Computed values

Crystal & Method & Remark & Thermochemical threshold at 0 K [eV] \\
\hline
gas-phase dissociative electron attachment e⁻ + GaCl2(OPh) → GaCl2⁻ + OPh & r²SCAN-D4//ωB97X-D3(BJ) & not checked against measurements & -0.23 \\
the gas-phase dissociative electron attachment e⁻ + MoOFCl → MoOCl + F⁻ & B2GP-PLYP-D3(BJ)//ωB97X-D3(BJ) & not checked against measurements & 2.27 \\
the gas-phase ion-pair formation e⁻ + TiF(OH)2 → TiF(OH)⁺ + OH⁻ + e⁻ & CCSD(T)//ωB97X-D3(BJ) & not checked against measurements & 10.84 \\
MoOS⁺ + O + 2e⁻ channel in electron ionization of gaseous MoO2S & PBE0-D3(BJ)//ωB97X-D3(BJ) & not checked against measurements & 14.00 \\